{"formula": "α-cristobalite SiO2(101) with 4.9 Cl per nm²", "case": "etch step (*O)SiCl3 + HF(g) → *OH + SiCl3F(g) (HF breaking the last Si-O back bond; once the site has reacted with 2 HCl), 1.63 nm² cell", "xc": "r2SCAN+rVV10", "remark": "charges from the smooth valence density", "Bader charge of the reacting Si atom at the transition state [e]": 3.03, "Bader charge of the reacting O atom at the transition state [e]": -1.57, "Bader charge of the reacting F atom at the transition state [e]": -0.86, "Bader charge of the reacting H atom at the transition state [e]": 0.69}
{"formula": "beta-Ga2O3", "case": "Zn–Si defect pair (Zn_Ga–Si_Ga), charge +1, spin 1/2, on the Ga site with 4 O at a mean 1.84 Å and the Ga site with 4 O at a mean 1.84 Å, about C1 symmetry, nucleus: Ga with 4 O at 1.81 to 1.91 Å, 1.91 Å from the atom with the most spin", "xc": "PBEsol on HSE06 geometries", "remark": "the isotropic part lacks core polarization", "isotropic ⁶⁹Ga hyperfine coupling a [MHz]": -55.1, "axial ⁶⁹Ga hyperfine coupling b (A∥ = a + 2b) [MHz]": -1.16}
{"formula": "zinc-blende GaP", "sg": "F-43m", "case": "Cu on Ga's site, net spin 2 μB at charge 0 and 1 μB at charge -1", "xc": "r2SCAN + one-dimensional multiphonon theory with HSE06 coupling", "remark": "from an extrapolated curve; other routes probably dominate; such values missed their lab check badly, and real capture can be far faster", "direct multiphonon capture cross-section at 300 K (hole capture at charge -1) [cm²]": 7.3e-15}
{"formula": "rutile (O2Ti)", "case": "Sc atom occupying a Ti lattice site, charge -1, atom: Ti with 6 O at 1.90 to 2.00 Å, 3.0 Å from the defect", "xc": "r2SCAN meta-GGA", "Bader charge of Ti (ground state) [e]": 2.33, "change in the Bader charge of Ti (from the perfect crystal) [e]": -0.01}
{"formula": "fragmentation of vapor-phase CF3CHFCF3 on electron capture into a structurally rearranged CF3CHFCF2⁻ ion and a neutral fluorine atom", "case": "parent molecule: 1,1,1,2,3,3,3-heptafluoropropane", "xc": "CCSD(T)//ωB97X-D3(BJ)", "remark": "not checked against measurements", "thermochemical threshold energy at 0 K [eV]": 2.40}
{"formula": "H-terminated Si(100)-(2×1) with one H per dimer atom", "case": "reaction Si-H* + B(OEt)3 → Si-B(OEt)2* + EtOH (ligand exchange on a hydrogen-ended surface), simulation box cross-sectional area: 1.18 nm2", "xc": "r2SCAN+rVV10", "remark": "its k-points omit Γ, so the gap may be too wide", "highest occupied level of the slab (before the step, relative to vacuum) [eV]": -5.25, "lowest unoccupied level of the slab (before the step, relative to vacuum) [eV]": -3.56, "highest occupied level of the slab (after the step, with any gaseous product gone, relative to vacuum) [eV]": -4.72}
{"formula": "a-ZnSnO3", "case": "reaction Zn-O + NH3 → Zn-NH2 + H-O of one molecule with one Zn-O bond, for the bond with the lowest-energy transition state found", "xc": "PBE0-D3(BJ) on r2SCAN+rVV10 geometries", "remark": "barely checked against measurements; a learned potential made the glass; probably about 0.2 eV too low, to judge by coupled cluster on molecules; the search is unsure in glasses with a metal; a higher saddle may lie on the way", "activation barrier (from the molecule's lowest state beside the bond) [eV]": 0.60}
{"formula": "Cd-substituted Ge (Fd-3m, dopant site fraction 3.12%, dopant density 1.4×10²¹ cm⁻³)", "case": "periodic dopants in charge state q = 0, undoped lattice parameters from r2SCAN, w/o SOC, CB edge taken as E_c(L)", "xc": "r2SCAN meta-GGA", "remark": "not checked against measurements", "dopant scattering potential for holes (rms matrix element times cell volume, between states 0.78 Å⁻¹ apart and 0.40 eV from the band edge) [eV Å³]": 200}
{"formula": "baddeleyite-type HfO2", "case": "W–Ba defect pair (W_Hf–Ba_Hf), charge -1, spin 1/2, about C1 symmetry, nucleus: O with 1 W at 2.11 Å and 3 Hf at 2.20 to 2.30 Å, 2.11 Å from the atom with the most spin", "xc": "HSE06 hybrid DFT", "principal ¹⁷O hyperfine value (smallest in size) [MHz]": 1.20, "principal ¹⁷O hyperfine value (middle in size) [MHz]": 3.08, "principal ¹⁷O hyperfine value (largest in size) [MHz]": -15.5, "core-polarization part of the isotropic ¹⁷O hyperfine coupling [MHz]": 2.97}
{"formula": "amorphous multicomponent oxide with In, Ga and Zn cations in a mole ratio of 1:3:2", "case": "O atom (bonded to 2 Ga and 2 Zn; 3.47 Å from the defect) at an O vacancy holding one H (charge +1; as H on metal; the missing O was bonded to 2 Ga and 2 Zn; nearest metals Zn at 1.7 Å, Ga at 1.9 Å, Ga at 2.3 Å, Zn at 2.4 Å and Ga at 3.4 Å)", "xc": "HSE06 on r2SCAN geometries", "remark": "such values missed their lab check; a learned potential made the glass", "quadrupole coupling C_Q of ¹⁷O [MHz]": 2.78}
{"formula": "diamond(111), with one H on each top C atom, after adsorbing 6.8 HF per nm²", "case": "periodic surface cell, 0.88 nm² in area", "xc": "r2SCAN+rVV10", "remark": "a rebuilt layer, which a real surface needn't reach; this method missed its lab check on level shifts", "highest occupied level of the slab's upper half (relative to vacuum) [eV]": -4.79, "lowest unoccupied level of the slab's upper half (relative to vacuum) [eV]": -1.04}
{"formula": "aqueous-phase oxidation of the silicon–germanium bond in SiH3-GeH3 (a model cluster for SiGe) using H2O2 as the oxidant along with HF", "case": "nonconcerted oxidation, 3 additional explicit H₂O, 1 M preformed etchant complex", "xc": "PBE0-D3(BJ)/SMD//B3LYP-D4", "remark": "this method missed its lab check; the change with temperature is unreliable; ωB97M-V's barriers for Ge and SiGe are far above those from measured etch rates", "log10 of the Eyring rate per bond in s⁻¹ (80 °C, 1 mol/L of preassociated etchant)": -5.7}
{"formula": "Ru(0001)/a-SiO2/Ru(0001) stack with 1.1 extra O atoms per nm²", "case": "Ru atom (bonded to 1 Si at 2.50 Å and 11 Ru at 2.61 to 2.76 Å; bonded to the added Si; 2.1 Å into the electrode from the electrode's outer plane) at Si on Ru's site (in the electrode's outer plane) in a stack", "xc": "r2SCAN meta-GGA", "remark": "one small model of the interface", "Bader charge of Ru (ground state) [e]": -0.04}
{"formula": "*SiH3CH3 decomposition to *CH3 + *SiH3 over the Ni/Si-terminated (010) facet of NiSi (lattice constants b < a < c)", "xc": "harmonic transition-state theory on r2SCAN+rVV10//rev-vdW-DF2", "remark": "the same calculation in rev-vdW-DF2 missed its lab check on barriers; a pose with a barely broken bond is lower", "log10 of the backward rate constant in s⁻¹ (300 °C, per site at unit coverages)": 0.3}
{"formula": "ClF3 on the pristine bixbyite Y2O3 (111) surface", "case": "coverage 0.52 per nm², reacted: split into F2Cl (on Y) and F (on Y), 1 Cl-F bond opened", "xc": "rev-vdW-DF2//r2SCAN+rVV10", "remark": "not checked against measurements; the gap nearly closes, so it's sensitive to the cell and method", "reactive adsorption energy from the gas (negative if exothermic) [eV]": -4.54}
{"formula": "bare Rh(111) surface", "case": "C atom (in CH3Al; bonded to 3 H and Al) of the adsorbed product of the step AlMe2* → AlMe* + Me* (earlier: AlMe3 monomer dissociates at its bond to Me), at a coverage of 1.01/nm²", "xc": "PBEsol ΔSCF on r2SCAN+rVV10 geometries", "remark": "not checked against measurements; the product may have lower forms", "core-level C 1s binding-energy shift (relative to C bonded to 3 H and Al in gaseous AlMe3, after adding the adsorbate-free surface's work function) [eV]": -0.69}